Calculated properties

amorphous oxide with a metal composition of In:Ga:Zn = 4:2:3, H atom (neighbours Zn at 1.64 Å (which has 3 O), In at 2.15 Å (4 O); nearest O at 2.78 and 2.79 Å) at an O vacancy holding one H (charge 0; as H on metal; the missing O was bonded to 2 In and 2 Zn; nearest metals In at 1.9 Å, Zn at 2.2 Å, In at 2.3 Å, Zn at 2.3 Å and In at 3.3 Å) / HSE06 on r²SCAN geometries (remark: not checked against measurements; a learned potential made the glass; this form is never the stable one in HSE06) / isotropic hyperfine constant A_iso of ¹H: 96 MHz / A_min(¹H) (hyperfine principal value of smallest magnitude): 93.0 MHz / ¹H hyperfine coupling tensor principal component (intermediate in magnitude): 94.0 MHz / ¹H HFCC (largest-magnitude principal component): 101 MHz
hydroxylated monoclinic HfO2(-111), with 2.3 terminal OH and 2.3 bridging OH per nm², I atom (bonded to Hf of the surface; accepting 2 H bonds from O) of reacted SiI4 (split into I3Si (on Hf and O) and I (on Hf)), coverage 0.76 per nm² / PBEsol ΔSCF on r²SCAN+rVV10 geometries (remark: its lab check passed, but had no case like this; other products may be lower) / binding energy Eb of the iodine 3d5/2 level with respect to the vacuum level of the surface without adsorbates (calibrated to one measured line): 623.71 eV
SiH3(NMe2) adsorbed on β-Si3N4(0001) with 6.0 Cl and 6.0 NH per nm², coverage 0.67 per nm², intact / RPBE-D3//r²SCAN+rVV10 (remark: not checked against measurements) / E_slab+ads − E_slab − E_ads,free: -0.32 eV
zinc blende AlN with Be on 4.17% of the cation sites and Ti on 4.17% of the cation sites, stress-free, one quasi-random Al44Be2Ti2N48 cell / r²SCAN+rVV10 / cell volume per cation: 20.75 Å3
gas-phase addition pathway from RuOF4 + H2S to Ru(OH)(SH)F4 / PBE0-D3(BJ)//ωB97X-D3(BJ) (remark: not checked against measurements; spin-contaminated; a far lower saddle may exist) / activation enthalpy ΔH‡ at 298 K for the singlet pathway from isolated reactants: 103.6 kJ mol⁻¹
HfCp(NMe2)3 adsorbed on bare θ-TaN(0001), ending in Ta, undissociated, 1.12 molecules/nm² / rev-vdW-DF2 (remark: partly dissociated, with a bond stretched by over 18%; the surface is metastable, as it has a lower form) / shortest bond from adsorbate Hf to surface Ta: 2.97 Å
amorphous oxide with a metal composition of In:Ga:Zn = 2:1:2, O atom (of a hydroxyl; neighbours In at 2.10 Å (which has 5 O), In at 2.20 Å (6 O); H at 1.008 Å; 1.01 Å from the defect) at interstitial H (charge +1; as a hydroxyl; nearest metals Zn at 2.5 Å, In at 2.6 Å, In at 2.7 Å, Zn at 2.9 Å and In at 3.1 Å) / r²SCAN (remark: such values missed their lab check; a learned potential made the glass) / nuclear quadrupole coupling constant C_Q of ¹⁷O: 6.54 MHz / EFG tensor asymmetry: 0.36
transition state for diffusion of F into the Si-terminated C49-TiSi2(021) surface, axes a < c < b, the most weakly bound atom of an adsorbed layer of 9.8 F atoms/nm² (8 per cell), with the others left on the surface, between its most stable site up to 2.37 Å deep and that 2.37 to 4.73 Å deep / rev-vdW-DF2 (remark: the real surface would probably be partly covered by its own adatoms; the saddle leads to a state with a displaced host atom) / vertical offset of F above the highest atoms of the clean substrate: -2.26 Å / shortest d(F–Ti): 2.10 Å / shortest d(F–Si): 2.42 Å / distance between F and its nearest F neighbour in the adsorbed layer: 4.27 Å / Bader effective charge of F: -0.82 e